| Formula | Symmetry | System | Functional | Remark | Result |
|---|---|---|---|---|---|
| D03 Fe<sub>3</sub>Ge | - | - | DFT (r2SCAN) | doubtful | total spin magnetic moment of the cell 28.32 μ_B |
| Fr<sub>3</sub>HCl<sub>2</sub> | P-3m1, trigonal | Ba-for-Fr substitution (next to 3 Cl and 3 H), 1-in-12 replacement | hybrid DFT (HSE06) | - | total spin magnetic moment of the cell 1 μ_B; maximum atom-resolved spin moment 0.035 μ_B |
| Cs<sub>2</sub>U<sub>2</sub>O<sub>7</sub> (cesium uranium oxide) | C2/m, monoclinic | Ba-for-Cs substitution, Ba doping level: 16.7% | DFT (r2SCAN) | - | total spin magnetic moment of the cell 1 μ_B; maximum atom-resolved spin moment 0.401 μ_B |
| Cs<sub>2</sub>MnZnF<sub>6</sub> (cesium manganese zinc fluoride) | Fm-3m, cubic | In-for-Zn substitution, 1-in-4 replacement | DFT (PBEsol) | - | total spin magnetic moment of the cell 19 μ_B; maximum atom-resolved spin moment 4.380 μ_B |
| La<sub>2</sub>Ti<sub>2</sub>SiO<sub>9</sub> | C2/m, monoclinic | Ce-for-La substitution (19-fold site), 1-in-4 replacement | mBEEF | doubtful: the moment doesn't fit the electron count, so bands are partly filled on this k-mesh | total spin magnetic moment of the cell 0.886 μ_B; maximum atom-resolved spin moment 0.833 μ_B |
| PtNi<sub>3</sub>O<sub>6</sub> (platinum nickel oxide) | R3, rhombohedral | Au-for-Ni substitution (site 3 of 3), 1-in-12 replacement | r²SCAN+rVV10 | - | total spin magnetic moment of the cell 1 μ_B; maximum atom-resolved spin moment 1.653 μ_B |
| Li<sub>4</sub>SSe | P4/mmm, tetragonal | N-for-S substitution, 1-in-4 replacement | PBEsol+SOC | - | total spin magnetic moment of the cell 0.997 μ_B; maximum atom-resolved spin moment 0.502 μ_B; maximum absolute m<sub>orb</sub> over all atomic sites 0.004 μ_B |
| monoclinic InVO<sub>4</sub> | C2/m, monoclinic | P-for-O substitution (site 1 of 5), 1-in-32 replacement | r²SCAN+rVV10 | - | total spin magnetic moment of the cell 1 μ_B; maximum atom-resolved spin moment 0.364 μ_B |
| InAlSb2 | R3m | Ge substituting for Al (site 2 of 2), 1 in 8 | DFT (LDA) | doubtful | total spin magnetic moment of the cell 0.252 μ_B; maximum atom-resolved spin moment 0.047 μ_B |
| NiBF5 | C2/c | - | HISS | - | total spin magnetic moment of the cell 8 μ_B; maximum atom-resolved spin moment 1.812 μ_B |
| Cs2NaUCl6 | Fm-3m | Br substituting for Cl, 1 in 18 | DFT (PBEsol) | - | total spin magnetic moment of the cell 9 μ_B; maximum atom-resolved spin moment 2.619 μ_B |
| half-Heusler TiPtGe | - | Lu-for-Pt substitution, Lu doping level: 12.5% | hybrid DFT (HSE06) | - | total spin magnetic moment of the cell 3 μ_B |
| CaLaPt4In2 | P-6m2 | Fe substituting for Pt (next to 3 Ca, 3 In, 1 La and 4 Pt), 1 in 16 | DFT (r2SCAN) | doubtful | total spin magnetic moment of the cell 2.285 μ_B |
| M-YTaO<sub>4</sub> | C2/c, monoclinic | Mo-for-Y substitution, 1-in-8 replacement | DFT (PBEsol) | - | total spin magnetic moment of the cell 3 μ_B; maximum atom-resolved spin moment 1.760 μ_B |
| CaPdF<sub>5</sub> (calcium palladium fluoride) | C2/c, monoclinic | O-for-F substitution (site 1 of 3), O doping level: 5% | DFT (LDA) | doubtful: a missing or small moment may come from starting with too little spin, or none | total spin magnetic moment of the cell 1 μ_B; maximum atom-resolved spin moment 0.590 μ_B |
| chalcopyrite MgSiP2 | I-42d | Au substituting for Mg, 1 in 16 | DFT (LDA) | doubtful: the moment doesn't fit the electron count, so bands are partly filled on this k-mesh | total spin magnetic moment of the cell 0.747 μ_B; maximum atom-resolved spin moment 0.124 μ_B |
| MgV<sub>2</sub>P<sub>2</sub>O<sub>10</sub> | C2/m, monoclinic | neutral interstitial P, 30-atom host supercell | DFT (PBEsol) | - | total spin magnetic moment of the cell 7 μ_B |
| scrutinyite (PbO<sub>2</sub>) | - | Be-for-Pb substitution, 1-in-8 replacement | PBEsol+SOC | doubtful | total spin magnetic moment of the cell 0.008 μ_B; maximum atom-resolved spin moment 0.017 μ_B |
| orthorhombic LaInO<sub>3</sub> | - | Ca-for-La substitution, 1-in-8 replacement | HISS | doubtful | total spin magnetic moment of the cell 1 μ_B |
| Ba2BiTaO6 | R-3 | Te substituting for Bi, 1 in 4 | DFT (r2SCAN) | - | total spin magnetic moment of the cell 1 μ_B; maximum atom-resolved spin moment 0.134 μ_B |
| triclinic CaGe<sub>2</sub>O<sub>5</sub> | - | Re-for-Ca substitution, 1-in-4 replacement | DFT (PBEsol) | doubtful: the moment doesn't fit the electron count, so bands are partly filled on this k-mesh | total spin magnetic moment of the cell 3.37 μ_B; maximum atom-resolved spin moment 1.857 μ_B |
| Rb<sub>2</sub>KTeH | P4/mmm, tetragonal | As-for-Te substitution, 1-in-8 replacement | r²SCAN+D4 | - | total spin magnetic moment of the cell 1 μ_B; maximum atom-resolved spin moment 0.784 μ_B |
| 2H-barium nickelate | - | Cd_{Ni}, on 1 of 6 sublattice sites | r²SCAN+rVV10 | - | total spin magnetic moment of the cell 2 μ_B; maximum atom-resolved spin moment 0.278 μ_B |
| Y2I3 | C2/m | neutral Y vacancy (9-fold site), 30-atom cell | r²SCAN+D3(BJ) | doubtful | total spin magnetic moment of the cell 3 μ_B |